Computed values

We ran DFT (r2SCAN) on Ca3In3Ga8 (Immm) and found that its per-atom electron population of the occupied In(5s) states is 1.2, its band center ε_5s − EF of occupied In states is -5.27 eV, its per-atom electron population of the occupied In(5p) states is 2.1, its band center ε_5p − EF of occupied In states is -3.47 eV, its per-atom electron population of the occupied Ga(4s) states is 1.1 and its band center ε_4s − EF of occupied Ga states is -6.50 eV. We ran DFT (r2SCAN) on SrAg2SnS4 (I222) and found that its per-atom electron population of the occupied Ag(4d) states is 9.8, its barycentre of the filled part of the Ag 4d band referenced to the valence band edge Ev is -4.27 eV, its per-atom electron population of the occupied Sn(5s) states is 1.2, its barycentre of the filled part of the Sn 5s band referenced to the valence band edge Ev is -9.81 eV, its per-atom electron population of the occupied Sn(5p) states is 2.0 and its per-atom electron population of the occupied S(3p) states is 4.9. We ran r²SCAN+rVV10 on C13H15ClN4O3 (P1) and found that its per-atom electron population of the occupied N(2p) states is 3.6, its barycentre of the filled part of the N 2p band referenced to the valence band edge Ev is -4.22 eV, its per-atom electron population of the occupied Cl(3p) states is 5.0 and its barycentre of the filled part of the Cl 3p band referenced to the valence band edge Ev is -3.19 eV. When CaPtSi (Pnma) is calculated with DFT (r2SCAN), the per-atom electron population of the occupied Pt(5d) states is 9.1, the band center ε_5d − EF of occupied Pt states is -3.78 eV, the per-atom electron population of the occupied Si(3p) states is 3.3 and the band center ε_3p − EF of occupied Si states is -3.24 eV. We ran r²SCAN+rVV10 on NpTe2 (P4/nmm) and found that its per-atom electron population of the occupied Np(6d) states is 2.1, its per-atom electron population of the occupied Np(5f) states is 4.2, its band center ε_5f − EF of occupied Np states is -1.25 eV, its per-atom electron population of the occupied Te(5s) states is 1.7, its band center ε_5s − EF of occupied Te states is -11.61 eV and its per-atom electron population of the occupied Te(5p) states is 4.2. When LiAmSiO4 (P2_1/c) is calculated with DFT (r2SCAN), the per-atom electron population of the occupied O(2p) states is 5.0 and the barycentre of the filled part of the O 2p band referenced to the valence band edge Ev is -4.18 eV. We ran DFT (r2SCAN) on KAuC2 (P4/mmm) and found that its per-atom electron population of the occupied K(3p) states is 6.0, its barycentre of the filled part of the K 3p band referenced to the valence band edge Ev is -12.71 eV, its per-atom electron population of the occupied Au(5d) states is 9.5, its barycentre of the filled part of the Au 5d band referenced to the valence band edge Ev is -2.81 eV, its per-atom electron population of the occupied C(2p) states is 3.3 and its barycentre of the filled part of the C 2p band referenced to the valence band edge Ev is -2.97 eV. We ran DFT (r2SCAN) on NiPtCuSn (F-43m) and found that its per-atom electron population of the occupied Ni(3d) states is 9.0, its band center ε_3d − EF of occupied Ni states is -1.56 eV, its per-atom electron population of the occupied Pt(5d) states is 9.2, its band center ε_5d − EF of occupied Pt states is -3.97 eV, its per-atom electron population of the occupied Cu(3d) states is 9.8 and its band center ε_3d − EF of occupied Cu states is -2.82 eV. We ran DFT (r2SCAN) on LaRhTe (P3m1) and found that its per-atom electron population of the occupied Te(5s) states is 1.6, its band center ε_5s − EF of occupied Te states is -12.42 eV, its per-atom electron population of the occupied Te(5p) states is 4.2 and its band center ε_5p − EF of occupied Te states is -4.34 eV. When PbCd5Cl12 (C2/m) is calculated with r²SCAN+rVV10, the per-atom electron population of the occupied Pb(6s) states is 2.0, the barycentre of the filled part of the Pb 6s band referenced to the valence band edge Ev is -5.78 eV, the per-atom electron population of the occupied Pb(6p) states is 1.3, the per-atom electron population of the occupied Cd(4d) states is 10, the barycentre of the filled part of the Cd 4d band referenced to the valence band edge Ev is -7.04 eV and the per-atom electron population of the occupied Cl(3p) states is 5.6. When Ta2VC2 (C2/m) is calculated with DFT (r2SCAN), the per-atom electron population of the occupied Ta(5d) states is 3.8, the band center ε_5d − EF of occupied Ta states is -3.91 eV, the per-atom electron population of the occupied V(3d) states is 3.9, the band center ε_3d − EF of occupied V states is -2.40 eV, the per-atom electron population of the occupied C(2p) states is 3.3 and the band center ε_2p − EF of occupied C states is -4.85 eV. We ran DFT (r2SCAN) on Sc2PdCuAl4 (Amm2) and found that its per-atom electron population of the occupied Al(3p) states is 2.4 and its band center ε_3p − EF of occupied Al states is -3.19 eV.